Simulation summary

formula & symmetry & theory & calculated band gap [eV] \\
\hline
CsLa$_3$P$_2$Se$_2$ & R$\bar{3}$m, No. 166 & HSE06 & 1.11 \\
Zn$_{16}$Ge$_{15}$BiSb$_{31}$Se & P1, No. 1 & HSEsol & 0.64 \\
Ac$_2$Si$_2$S$_7$ & P$\bar{1}$, No. 2 & HSE06 & 3.42 \\
Ti$_2$Be$_3$Ga & P6$_3$/mmc, No. 194 & r2SCAN & 0.00 \\